Simulation summary

When YBCO (Ba2YCu3O7) is calculated with revTPSS, the vL is 5.72 km s⁻¹, the transverse speed of sound is 3.13 km s⁻¹ and the T_Debye is 436 K. As measured, Ba2YCu3O7 (Pmmm) has a longitudinal speed of sound of 4.2 km/s (ceramic, 300 K), a transverse speed of sound of 2.6 km/s (ceramic, 300 K) and a Debye temperature of 437 K (from elastic constants, oxygen content 7-x).
When CaSnO₃ (space group Pnma) is calculated with r²SCANh, the cell parameter a is 5.665 Å, the unit-cell edge length b is 7.872 Å and the c-axis length is 5.499 Å. When it is measured, a = 3.92 Å (perovskite, cubic or pseudocubic cell, on the paper's own axes).
When CaSiN₂ (space group Pbca) is calculated with revPBE+D3, the enthalpy of formation is -1.4 eV per atom.
We ran OFR2 on B2 TmZn and found that its enthalpy of formation is -0.4 eV per atom.